DFT results

Crystal, Space group, System, Theory, Result
PbZn2O4, P4_122, element: O, r²SCAN+U, energy of a vacancy of O in a face 0.77 eV
Ra2CeOsO6, Fm-3m, -, DFT-r2SCAN, density 9.37 g/cm³; energy above competing phases -21 meV/atom; cohesive energy 5.87 eV/atom
LiCuO2, C2/m, -, r²SCAN+U+rVV10, shear modulus 49 GPa; Young's modulus 123 GPa
Sc5Ni8B6C7, I4/mmm, -, DFT-r2SCAN, formation energy -0.5 eV per atom
La3AlBr3, I4_132, -, r²SCAN+rVV10, formation energy -1.5 eV per atom
MnNb35N18, Cm, -, DFT-r2SCAN, volume 13 Å³ per atom
Sn2GeO6, P4_2/mnm, (101) slab, DFT-r2SCAN, surface energy 1.4 J/m²
ordered GeTe0.5Se0.5, R-3m, -, DFT-HSE06, theoretical band gap 0.5 eV
WSb2O6, P21/c, -, DD-r²SCANH with spin-orbit coupling, excess of the least direct gap over the band gap by DD-r2SCANH 0.04 eV
BaCoS2, P2_1/m, -, DFT-r2SCAN, magnetic moment 0.0 μB per atom
BAs3O6, P-1, -, HSEsol, volume 16 Å³ per atom
Fe3CoAlSi3, R3, -, DFT-r2SCAN, theoretical band gap 0.0 eV
TlSc3S5, P2_1/m, -, r²SCAN+rVV10, shear modulus 28 GPa; Young's modulus 69 GPa
YCuO2, P6_3/mmc, -, r²SCAN+U, mean surface energy of the equilibrium shape 1.02 J/m²; flatness of the equilibrium shape 1; elongation of the equilibrium shape 1.67; formation energy of a 5 nm particle -2.539 eV per atom
Cu2ZnGeTe4, I-4, -, r²SCAN+rVV10, shear modulus 27 GPa; Young's modulus 70 GPa
Rb(HNO3)6(NO3), R3, without spin polarization, r²SCAN+rVV10, theoretical band gap 4.0 eV
ordered K0.875Na0.125, Fm-3m, (111) slab, DFT-r2SCAN, surface energy 0.1 J/m²
HfCo2Si2, I4/mmm, -, DFT-r2SCAN, volume 13 Å³ per atom
MgNi2Ge, Fm-3m, -, DFT-r2SCAN, formation energy -0.2 eV per atom
NaAlSiSe4, I-4, -, DFT-r2SCAN, "electrons' distance to the next band at their edge 1.03 eV; holes' least distance to the next band, among the states near their edge 0.00 eV; hole mass in the lightest direction 1.23 mₑ; hole mass in the heaviest direction 2.17 mₑ; distance from the holes' edge to the other spin's 0.00 eV; holes' distance to the next band at their edge 0.19 eV"
Ba3AgCdS3F3, Pmmn, -, DFT-r2SCAN, volume 23 Å³ per atom
MnIr4, I4/m, -, DFT-r2SCAN, volume 14 Å³ per atom
NaLiBi2O6, R3, -, DFT-HSE06, theoretical least direct gap 3.04 eV; theoretical band gap with spin-orbit coupling 2.94 eV; density 6.45 g/cm³; energy above competing phases 37 meV/atom
Hf5Ge2Si3O20, I-4, -, DFT-r2SCAN, shear modulus 105 GPa; Young's modulus 274 GPa